PBEsol predicts that a two-dimensional structure of GaInSe₂ (remark: doubtful) has an electron affinity χ of 4.31 eV.